Calculated properties

* amorphous Ga<sub>2</sub>O<sub>3</sub>, Ga atom (bonded to 5 O; to 4 O without the defect; 3.66 Å from the defect) at an O vacancy holding two H (charge +2; as one H on metal and a hydroxyl; the missing O was bonded to 3 Ga; nearest metals Ga at 1.7 Å, Ga at 2.1 Å, Ga at 2.9 Å, Ga at 3.3 Å and Ga at 3.4 Å): HSE06 on r2SCAN geometries (remark: such values missed their lab check; a learned potential made the glass) ⁷¹Ga quadrupole coupling C_Q (eQV_zz/h) -27.3 MHz
* dissociation of adsorbed MoO<sub>2</sub>Br<sub>2</sub> into MoOBr<sub>2</sub>* and O* on Si-terminated Mo<sub>3</sub>Si(110) bearing 7.4 CH<sub>3</sub> per nm², 1.35 nm² surface supercell: rev-vdW-DF2 (remark: the layer has a lower arrangement that the search missed; the layer rearranges into a higher form than its reference, and a lower one may exist) Mo-O bond length in the transition state (breaking bond) 2.60 Å, magnitude of the imaginary frequency at the transition state in the rigid-slab approximation 79 cm^-1, transition-state net Bader charge of the adsorbate -2.90 e
* wurtzite aluminum nitride (P6<sub>3</sub>mc), calcium dopant on an aluminum site next to a silicon dopant on an aluminum site (Ca<sub>Al</sub>–Si<sub>Al</sub>), charge 0, atom: Ca with 5 N at 2.18 to 2.95 Å, part of the defect: HSE06 ΔSCF on r2SCAN geometries (remark: such values missed their lab check, which had only other elements) Ca 2p XPS chemical shift vs. Ca on the Al site (q = -1) 0.60 eV
* (0001)-oriented β-Si<sub>3</sub>N<sub>4</sub> covered by NH<sub>2</sub> and NH species at respective areal densities of 6.0 and 6.0 per nm², etch step (*N)SiF3 + HCl(g) + NH3(g) → *NH + NH3(g) + SiClF3(g) (HCl breaking the last Si-N back bond, with NH3 as the proton's relay; once the site has reacted with 2 HF), 1.50 nm² supercell: HSE06-D3(BJ)//r2SCAN+rVV10 with a ωB97M-V cluster correction (remark: r2SCAN+rVV10 missed its lab check on barriers; a higher saddle may lie on the way; a proton is already shared or passed in the adsorbed state) energy barrier from the adsorbed reactants to the transition state 1.37 eV, overall activation barrier including desorption (largest uphill energy difference from any state to a later one) 1.50 eV
* alpha-alumina, osmium dopant on an aluminum site (Os<sub>Al</sub>), charge 0, spin 1/2, about C3 symmetry, nucleus: O with 4 Al at 1.84 to 1.98 Å, 3.85 Å from the atom with the most spin, mean of 3 alike: HSE smallest-magnitude principal value of the ¹⁷O hyperfine tensor -1.05 MHz, intermediate-magnitude principal value of the ¹⁷O hyperfine tensor -1.07 MHz, largest-magnitude principal value of the ¹⁷O hyperfine tensor -2.27 MHz, core correction A<sub>1c</sub> to the ¹⁷O Fermi-contact hyperfine coupling 0.15 MHz
* O-site N near the a-Al<sub>2</sub>O<sub>3</sub>/a-InGaZnO<sub>4</sub> interface, d = 1.8 Å from interface 2 into a-InGaZnO<sub>4</sub>, first shell 2 In / 2 Zn: HSE (remark: one site in one model; this method missed its lab check) effective correlation energy U_eff at charge state 0 0.00 eV
* (001)-oriented hydroxylated monoclinic ZrO<sub>2</sub> with 7.5 bridging OH per nm², recoil ejection of OH from the surface, 7.275 eV of recoil energy imparted along the outward normal to the entire OH moiety, attached via 2 O–Zr bonds with its O lying 0.48 Å beneath the topmost atom, 1.07 nm² simulation cell, 0 K, single run: r2SCAN molecular dynamics maximum attractive force on the departing OH 3.07 eV/Å, upward displacement of the OH at maximum restoring force 0.80 Å, θ of ejected OH (from the normal, on clearing the surface) 20 degrees, translational kinetic energy of OH parallel to the surface at the moment of escape 0.14 eV, internal kinetic energy of OH at the moment of escape 0.06 eV, kinetic energy of the substrate when the OH group clears the surface 0.53 eV
* a-Ga-Zn-O (cation ratio Ga:Zn = 1:2), O atom (bonded to 4 Zn; 3.04 Å from the defect) at an O vacancy (charge 0; the missing O was bonded to 1 Ga and 3 Zn; nearest metals Zn at 1.4 Å, Ga at 1.7 Å, Zn at 2.5 Å, Zn at 2.7 Å and Zn at 2.8 Å): HSE06 on r2SCAN geometries (remark: such values missed their lab check; a learned potential made the glass) ¹⁷O quadrupole coupling constant (C_Q) 4.24 MHz
* a-Ga-Zn-O (cation ratio Ga:Zn = 1:5), Zn atom (bonded to 4 O; 1.87 Å from the defect) at an O vacancy (charge +2; the missing O was bonded to 4 Zn; nearest metals Zn at 1.9 Å, Zn at 2.0 Å, Zn at 2.3 Å, Zn at 2.4 Å and Ga at 2.9 Å): LAK on r2SCAN geometries (remark: such values missed their lab check; a learned potential made the glass) ⁶⁷Zn quadrupolar coupling constant C_Q -29.2 MHz
* amorphous indium gallium zinc oxide with an atomic ratio of In:Ga:Zn = 2:3:1, In atom (bonded to 5 O at 2.05 to 2.41 Å), pristine structure from quench run 4: r²SCAN (remark: such values missed their lab check, which had only other elements; a learned potential made the glass; the sign means little, as η is near 1) ¹¹⁵In quadrupole coupling C_Q (eQV_zz/h) -260 MHz, η<sub>Q</sub> 0.98
* an α-In2Se3-type monolayer of In2Se2Te (Se-In-Se-In-Te from the bottom), the polar form is the one with its fourfold metal below, in a form with sixfold metals and the middle anion off-centre, on its own relaxed lattice: DFT-LDA (remark: not checked against measurements; rough, as the gap is nearly or fully closed; the gap closes away from the polar form, so it's sensitive to the k-mesh) energy relative to the polar phase 7.82 meV per 5-atom cell
* Ge dangling-bond centre with two Ge and one Si neighbours near the interface of SiO<sub>2</sub> and relaxed Si<sub>0.25</sub>Ge<sub>0.75</sub>(001), 0.5 Å into the Si0.25Ge0.75 from interface 2, total charge 0, reaction: Ge• + H2O → Ge-OH + H: HSE (remark: one path at one site in one model; the released atom ends up bonded, not free; an end point may not be fully relaxed; more than one step, with one saddle converged; the path dips below its end; not checked against measurements) reverse barrier 0.27 eV
* O vacancy with added 2 H near the interface of SiO2 on the polar faces of 4H-SiC, depth 5.0 Å from interface 1 into amorphous SiO<sub>2</sub>, 4H-SiC Si face (0001): HSE (remark: one site in one model; the passivant doesn't stay bonded at the defect) total spin moment in charge state +1 1 Bohr magnetons, maximum Hirshfeld spin moment on a single atom (Si), charge state +1 0.54 Bohr magnetons
* CNTi<sub>2</sub> (I4<sub>1</sub>/amd), vacancy-assisted indium migration, alloy with ordered site occupancy, diffusing atom at a Ti lattice site, forming a pair with a missing Ti atom: RPBE on r2SCAN geometries (remark: the same calculation in r2SCAN missed its lab check; diffusion in real samples may be far faster) Q with thermal equilibrium vacancies (relative to bulk Ti) 9.01 eV
* adsorbed CH<sub>3</sub>CH(CH<sub>2</sub>)CH<sub>3</sub> → adsorbed CH<sub>3</sub>C(CH<sub>2</sub>)CH<sub>3</sub> + adsorbed H on θ-CuAl<sub>2</sub>(101) with Al/Cu termination: RPBE//rev-vdW-DF2 (remark: not checked against measurements) energy of reaction with all species adsorbed separately 0.58 eV
* amorphous indium gallium zinc oxide with an atomic ratio of In:Ga:Zn = 5:1:6, O atom (bonded to 3 In; to 2 In and 1 Zn without the defect; 3.91 Å from the defect) at interstitial H (charge +1; as a hydroxyl; nearest metals Zn at 2.4 Å, Zn at 2.4 Å, In at 2.6 Å, Ga at 2.7 Å and In at 2.9 Å): r²SCAN (remark: such values missed their lab check; a learned potential made the glass; the sign means little, as η is near 1) ¹⁷O quadrupole coupling constant (C_Q) 2.50 MHz, η<sub>Q</sub> 0.93
* the gas-phase dissociative ionization e⁻ + WF5(OH) → WF4(OH)⁺ + F + 2 e⁻: CCSD(T)//ωB97X-D3(BJ) (remark: not checked against measurements) thermochemical threshold at 0 K 13.34 eV
* reaction Sc(Me-amd)Cp2* → Sc(Me-amd)(Cp)* + (Cp)* on Al/Sc-terminated Al3Sc(111) precovered with 6.9 H per nm², 2.03 nm² cell, Me-amd: N,N'-dimethylacetamidinate: RPBE//rev-vdW-DF2 (remark: the search may have missed a lower arrangement of the layer; the barrier may be far too high, as the top wasn't joined to the reactant; no saddle, as the path falls straight to the products; the reactant is unbound in this method, so this means little) peak energy of the proposed reaction pathway with respect to the adsorbed reactant 1.25 eV
* H-terminated Si(100)-(2×1) (one H per dimer atom), O atom (bonded to H, and to Si of the surface) of intact adsorbed OH, coverage = 0.85/nm2: HSE06 ΔSCF on r2SCAN+rVV10 geometries (remark: its lab check passed, but had no case like this; a bond of the surface opens) O 1s binding energy (referenced to the vacuum level of the adsorbate-free surface, calibrated to one measured line) 536.77 eV
* bare Ru(0001) surface, band of the C-C stretch of CH bonded to two C and Ru (the 3rd highest in wavenumber of 4 such; one mode per cell) at the reacting site after the step RuCp2 → C10H9Ru* + H* (RuCp2 dissociates at a C-H bond of a ring), 1.0 nm² supercell: r2SCAN+rVV10 (remark: such values missed their lab check in r2SCAN+rVV10; the product may have lower forms) ν̃_harm 1124 cm^-1, harmonic frequency with H replaced by D 1068 cm^-1
* amorphous In-Zn oxide (In:Zn = 1:2), Zn atom (bonded to 4 O; 2.49 Å from the defect) at an O vacancy holding two H (charge +2; as one H on metal and a hydroxyl; the missing O was bonded to 1 In and 3 Zn; nearest metals Zn at 1.7 Å, In at 1.9 Å, Zn at 2.2 Å, Zn at 2.7 Å and In at 3.3 Å): LAK on r2SCAN geometries (remark: such values missed their lab check; a learned potential made the glass) ⁶⁷Zn quadrupolar coupling constant C_Q 34.4 MHz
* anatase TiO2 (I41/amd), Cu on Ti's site, net spin 5 μB at charge +2 and 4 μB at charge +1: DD-r2SCAN (remark: the same atoms are lower as another defect; from an extrapolated curve; such barriers missed their lab check, and real ones can be far lower) classical electron capture barrier at charge +2 from the configuration coordinate diagram 1.39 eV, Marcus activation energy for electron capture by the defect in charge state +2 0.93 eV
* unsupported 8-cation-layer Hf<sub>0.5</sub>Zr<sub>0.5</sub>O<sub>2</sub> (011) slab cleaved from the monoclinic P21/c phase, Hf and Zr on alternating planes, each surface covered with 3 HF per 38 Å² cell: r2SCAN on r2SCAN+rVV10 geometries (remark: not checked against measurements) E<sub>surf</sub> (mean of both faces, relative to the crystal and free HF at 0 K) -1.0 J/m^2, E<sub>rel</sub> w.r.t. monoclinic P21/c bulk and HF(g) at 0 K -282.0 meV per cation, adsorption energy per HF relative to the bare film (negative if favorable) -2.055 eV
* monoclinic HfO2 (P21/c), Ba on Hf's site next to Ta on Hf's site, net spin 0 μB at charge -1 and 1 μB at charge -2: DD-r2SCAN (remark: such barriers missed their lab check, and real ones can be far lower) Marcus activation energy for electron capture by the defect in charge state -1 0.01 eV
* gaseous ReOF4, name: tetrafluorooxorhenium: binary-encounter-Bethe (BEB) theory on G0W0 levels//ωB97X-D3(BJ) (remark: not checked against measurements) k<sub>ion</sub> (Maxwellian electrons, k<sub>BT</sub> = 2 eV) 3.9e-17 m³/s, k<sub>ion</sub> (Maxwellian electrons, k<sub>BT</sub> = 3 eV) 5.4e-16 m³/s, k<sub>ion</sub> (Maxwellian electrons, k<sub>BT</sub> = 5 eV) 5.7e-15 m³/s, k<sub>ion</sub> (Maxwellian electrons, k<sub>BT</sub> = 10 eV) 4.4e-14 m³/s
* CH<sub>3</sub>CCH<sub>2</sub> adsorbed on the Al-terminated Ni<sub>2</sub>Al<sub>3</sub>(10-11) surface: rev-vdW-DF2 (remark: this method missed its lab check) formation energy w.r.t. CH<sub>4</sub>(g) + H<sub>2</sub>(g) 2.12 eV
* Gd-doped antipolar orthorhombic Pbca HfO<sub>2</sub> with 6.25% Gd on the cation sites and 1.56% charge-compensating O vacancies on the O sites, coherent with the (111) plane of the polar phase at +1% biaxial strain, in its own most stable orientation, one SQS supercell (Hf<sub>30</sub>Gd<sub>2</sub>O<sub>63</sub>): r2SCAN+rVV10 (remark: not checked against measurements) total energy difference with respect to the Pca2_1 ferroelectric film -13.9 meV per formula unit
* BP (F-43m) with Sn on 6.25% of the B sites (2.7×10²¹ cm⁻³), periodic array of neutral dopants, at the undoped r2SCAN lattice, no spin-orbit coupling: r²SCAN (remark: the same calculation in HSE06 missed its lab check) computed E<sub>g</sub>(doped) − E<sub>g</sub>(undoped), taken between host-like band edges -0.286 eV
* cubic indium phosphide (F-43m), nitrogen dopant on a phosphorus site next to a hydrogen interstitial (N<sub>P</sub>–H<sub>i</sub>), charge +1, C3v symmetry, local vibrational mode: the 4th highest of 4: r²SCAN (remark: may lie within the host's longitudinal optical band) H→D isotope shift of the defect's harmonic vibrational frequency -5.4 cm^-1, harmonic isotopic frequency ratio ω_H/ω<sub>D</sub> (D substituted for the H atom of the defect) 1.015, change in harmonic vibrational frequency on ¹⁵N labelling of the ¹⁴N atom of the defect -5.5 cm^-1
* elementary step CH<sub>3</sub>CH(CH<sub>3</sub>)NCH* + * → CH<sub>3</sub>C(CH<sub>3</sub>)NCH* + H* on NiAl(100) with Al termination: harmonic transition-state theory on optB88-vdW//rev-vdW-DF2 (remark: the same calculation in rev-vdW-DF2 missed its lab check on barriers) 200 °C forward rate constant, log10(k/s⁻¹) 3.0, 300 °C forward rate constant, log10(k/s⁻¹) 4.8, 400 °C forward rate constant, log10(k/s⁻¹) 6.0, log10 k<sub>b</sub> (s⁻¹ per site, unit coverages) at 300 °C 7.4
* amorphous In-Ga oxide (In:Ga = 3:1), O atom (bonded to 2 In and 2 Ga at 1.84 to 2.36 Å), defect-free, quenched sample 6: r²SCAN (remark: such values missed their lab check; a learned potential made the glass) ¹⁷O quadrupole coupling constant (C_Q) -2.61 MHz, η<sub>Q</sub> 0.65
* iridium oxide (P4<sub>2</sub>/mnm), interstitial rhodium diffusion: r²SCAN Bader atomic charge of rhodium in the transition-state configuration 0.91 e, magnetic moment of Rh at the transition state 0.99 Bohr magnetons, defect relaxation volume in the saddle-point configuration 13.0 Å3, shortest Rh-O interatomic distance at the saddle point 2.01 Å, shortest Rh-Ir interatomic distance at the saddle point 2.45 Å